Computed values

When Co3 V2 Zr1 (space group P4/mmm, no. 123) is calculated with LDA, the softest optical mode frequency at q = 0 (negative if unstable) is 95.97 cm^-1. We ran PBEsol on Hg1 Mg2 S2 Te1 (space group Imm2, no. 44) and found that its softest optical mode frequency at q = 0 (negative if unstable) is 42.90 cm^-1. We ran PET-OMat-S (machine-learned potential) on Ba1 In8 Pd2 Rh4 Sr1 (space group P2/m, no. 10) and found that its softest optical mode frequency at q = 0 (negative if unstable) is 53.07 cm^-1. When ordered In$_{0.25}$Al$_{0.75}$P (space group Amm2, no. 38) is calculated with PBEsol, the softest optical mode frequency at q = 0 (negative if unstable) is 63.77 cm^-1, the direction-averaged optical dielectric constant is 8.905 and the n$_∞$ (orientational average) is 2.984. We ran SevenNet-0 (machine-learned potential) on CuMg3O4 (space group R-3m) and found that its softest optical mode frequency at q = 0 (negative if unstable) is -93.74 cm^-1. When Cd3 Hg1 S2 Te2 (space group Pmm2, no. 25) is calculated with PBEsol, the softest optical mode frequency at q = 0 (negative if unstable) is 18.41 cm^-1. We ran r²SCAN on As1 Se1 Ta1 (space group P4/nmm, no. 129) and found that its softest optical mode frequency at q = 0 (negative if unstable) is 48.10 cm^-1. When Hg1 K1 P1 S4 (space group I$\bar{4}$, no. 82) is calculated with PET-MAD-S 1.6+D3(BJ) (machine-learned potential) (remark: doubtful: it relaxed to a cell whose proportions differ from the given one's by over 8%), the softest optical mode frequency at q = 0 (negative if unstable) is -38.72 cm^-1. We ran MACE-MPA-0 (machine-learned potential) on Al4 Mg1 Y1 (space group F$\bar{4}$3m, no. 216) and found that its softest optical mode frequency at q = 0 (negative if unstable) is 138.2 cm^-1. When Ni8Al (space group I4/mmm) is calculated with PET-OMat-S (machine-learned potential), the softest optical mode frequency at q = 0 (negative if unstable) is 180.3 cm^-1. When ZrNbFe2Ir2Ga2 (space group P-4m2) is calculated with MACE-MPA-0 (machine-learned potential), the softest optical mode frequency at q = 0 (negative if unstable) is 73.31 cm^-1. When C$_{18}$H$_{12}$ClN$_3$O$_3$ (space group P$\bar{1}$, no. 2) (at 2 gigapascals) is calculated with r²SCAN+D3(BJ), the softest optical mode frequency at q = 0 (negative if unstable) is 24.94 cm^-1. We ran MACE-MPA-0 (machine-learned potential) on La1 Se4 Sr3 (space group Cmmm, no. 65) and found that its softest optical mode frequency at q = 0 (negative if unstable) is 66.74 cm^-1. We ran SevenNet-l3i5+D3(BJ) (machine-learned potential) on Na1 O6 Pb2 Sc1 (space group R3, no. 146) and found that its softest optical mode frequency at q = 0 (negative if unstable) is 114.2 cm^-1. When Ag2HfSeO6 (space group R3) is calculated with SevenNet-l3i5 (machine-learned potential), the softest optical mode frequency at q = 0 (negative if unstable) is 66.15 cm^-1. When Al2 Co1 Sn1 (space group Cmcm, no. 63) is calculated with PBEsol, the softest optical mode frequency at q = 0 (negative if unstable) is 77.19 cm^-1.